Simulation summary

Calculations on substitutional Sb next to substitutional Pt in Si (N↑ − N↓ equivalent to 0 μB at q = +1 and 1 μB at q = 0) with HISS (remark: this method missed its lab check) yield a (1+/0) CTL above the VBM of 0.69 eV and a (1+/0) CTL below the CBM of 0.74 eV.

Calculations on Sn at the Mg position in MgZn3Se4 (No. 215) (atomically ordered alloy, growth limit most favourable to defect formation, tin and magnesium chemical potentials of 0 and -2.04 eV, respectively, measured from the elements) with r2SCAN with HSE06 band edges (remark: not checked against measurements) yield a ΔEf(q = +2) with the Fermi energy at the VBM of -1.60 eV, a ΔEf(q = +1) with the Fermi energy at the VBM of -0.28 eV, a ΔEf(q = 0) with the Fermi energy at the VBM of 1.46 eV, a ΔEf(q = -1) with the Fermi energy at the VBM of 4.82 eV, a ΔEf(q = -2) with the Fermi energy at the VBM of 7.72 eV and a formation energy (EF = Eg/2) of 1.04 eV.

With r2SCAN ΔSCF on HSE06 geometries, we obtain for a C atom (bonded to 1 C at 1.65 Å and 3 Si at 1.91 to 1.95 Å; bonded to the added C; 5.5 Å into the 4H-SiC from the interface) at C on Si's site (charge 0; 6.8 Å into the 4H-SiC from the interface) in a stack of nitrided SiO2 on 4H-SiC(11-20) (remark: atoms' shifts narrowly missed their lab check; one small model of the interface) a C 1s binding energy shift with respect to the average in the interior of defect-free 4H-SiC of 0.64 eV.

Calculations on an ordered monolayer of the phosphonic acid C10H6F17O3P (R-PO(OH)2 → RPO3H* + H*, R = 1H,1H,2H,2H-perfluorodecyl, H* on a surface anion) on bare wurtzite ZnO(10-10) with rev-vdW-DF2 (remark: not checked against measurements; a small difference, which magnifies errors) yield a reaction energy ΔEr per molecule inserted into the monolayer (from 1.99 to 2.39 molecules/nm², negative if downhill) of -4.5 eV and a reaction energy ΔEr per molecule inserted into the monolayer (from 2.39 to 2.98 molecules/nm², negative if downhill) of -4.2 eV.

With HSE06, we obtain for Si on B's site next to Si on B's site in h-BN (P63/mmc) (at the measured lattice, charge +1, spin 1/2, about C1 symmetry, nucleus: Si with 4 N at 1.65 to 1.93 Å, part of the defect, 2.81 Å from the atom with the most spin) a Voronoi spin population of the atom of 0.005 electrons, a p-orbital spin population in the atom's PAW sphere of 0.001 electrons and a d-projected spin magnetization within the atom's PAW sphere of 0.001 electrons.

With harmonic transition-state theory on r2SCAN+rVV10//rev-vdW-DF2, we obtain for the step in which adsorbed cyclo[C(CH2)CHCHCHCH] gives up H to the Al-terminated ZrAl3(110) surface of the D0_23 phase, leaving cyclo[C(CH2)CCHCHCH]* (remark: the same calculation in rev-vdW-DF2 missed its lab check on barriers) a log10 k_fwd (s⁻¹) at 200 °C of 0.6, a log10 k_fwd (s⁻¹) at 300 °C of 2.7, a log10 k_fwd (s⁻¹) at 400 °C of 4.1, a lg(k_rev/s⁻¹) at 300 °C, site-normalised, unit coverages of 5.6 and a base-10 logarithm of the reactive sticking coefficient at 300 °C of 0.0.

Calculations on Fe-doped wurtzite AlN with Fe on 25% of cation sites (cell and ions relaxed to zero stress, single Al36Fe12N48 SQS cell) with r2SCAN (remark: an electronic state is unsure) yield a longitudinal bulk acoustic wave velocity along the c axis, open circuit of 9.80 km/s.

With HSE06 ΔSCF on r2SCAN+rVV10 geometries, we obtain for an S atom (bonded to 2 H, and to Hf of the surface) of intact adsorbed H2S on fluorinated (-111) face of monoclinic-phase HfO2 carrying 18.3 fluorine atoms per square nanometer (adsorbed at a surface density of 0.76 × 10¹⁴ per cm²) (remark: not checked against measurements; the surface is metastable, as it has a lower form; a bond of the surface opens) a XPS chemical shift of S 2p3/2 vs. S bonded to 2 H in H2S(g) of 0.36 eV.

With rev-vdW-DF2, we obtain for an ordered monolayer of the phosphonic acid C11H26NO3P (R-PO(OH)2 → RPO3H* + ½ H2, R = 11-aminoundecyl) on clean NiAl(110) (molecules packed at 4.33 per nm², 1 to a cell) a total number of gauche linkages in the tails of 0 per cell, an average number of bonds anchoring the adsorbate to the surface of 2 per molecule and an average O(molecule)–Al(surface) bond distance of 1.90 Å.

Calculations on oxygen vacancy near the a-Al2O3/a-InGa3Zn2O8 interface (2.3 Å into the amorphous InGa3Zn2O8 from interface 2, total charge 0, reaction: the O vacancy + H2 → 2 H on its cations) with HISS + transition-state theory with a kT/h prefactor (remark: one path at one site in one model; only one step of a longer route, starting from an intermediate; not checked against measurements) yield a log10(kf/s⁻¹) with zero-point energy correction at 125 °C of 6.9, a log10(kf/s⁻¹) with zero-point energy correction at 400 °C of 9.6, a common logarithm of the zero-point-corrected back-reaction rate in s⁻¹ at 125 °C of -7.6 and a common logarithm of the zero-point-corrected back-reaction rate in s⁻¹ at 400 °C of 1.0.

With HSE06, we obtain for a Ga vacancy defect next to Si at the Ga position in GaN (N↑ − N↓ equivalent to 2 μB at q = 0 and 1 μB at q = -1) (remark: the spin is unsure) a configuration coordinate displacement ΔQ for the 0/-1 transition of 1.72 amu^½ Å and a maximum ionic displacement between the 0 and -1 charge states of 0.12 Å.

Calculations on the reaction CH3CH2I* → C2H5* + I* on Rh(111) precovered with 6.0 Cl per nm² (1.01 nm² cell) with rev-vdW-DF2 (remark: this method missed its lab check on clean surfaces' barriers) yield a reaction barrier measured from the adsorbed reactant of 0.87 eV, an Ea,rev (from separately adsorbed products) of 1.61 eV and a transition-state energy relative to that on the clean surface, both referenced to the gas phase of 0.80 eV.

With rev-vdW-DF2, we obtain for Ni(tmeda)(CH3)Cl adsorbed on Al-terminated Ni2Al3(10-11) (tmeda: tetramethylethylenediamine) (remark: a bond is so stretched that an adsorbate may be little more than its pieces) a C–C bond length in the adsorbate of 1.53 Å and a Ni–Cl bond distance in the adsorbate of 2.55 Å.

With ωB97M-V/SMD//B3LYP-D4 with 12 explicit outer waters and a learned potential's vibrations, we obtain for the aqueous conversion of [Ca(C6H4O2)(OH)(H2O)4]⁻ (capped octahedral, singlet, ligand bound by 2 phenolic O) to [Ca(C6H4O2)(OH)(H2O)4]⁻ (octahedral, singlet, ligand bound by 1 phenolic O) (ligand, in any protonation state: catecholate) (remark: not checked against measurements; unsure by about 10 kJ/mol) a standard Gibbs free energy change at 25 °C of 22.0 kJ mol⁻¹.

Calculations on a free-standing TiO2(110) thin film (rutile, P42/mnm, 6 cation layers) (2×1 cell, bare, Al–F codoped (1 Al for Ti, 1 F for O) per 38 Å² cell, dopants in the outermost cation layer) with r2SCAN+rVV10 (remark: this method missed its lab check) yield an E(Al in the given layer) − E(Al at the film center) of -0.151 eV per Al.

Calculations on Be migration by the vacancy mechanism in NbN (P-6m2) (on Nb's site, paired with a vacancy of Nb, rich limits set by the pure elements or spontaneous vacancies, ignoring other compounds) with PBEsol on r2SCAN geometries (remark: the same calculation in r2SCAN missed its lab check; diffusion in real samples may be far faster) yield an activation energy of diffusion with equilibrium vacancies, Nb-rich of 5.25 eV and an activation energy of diffusion with equilibrium vacancies, N-rich of 2.59 eV.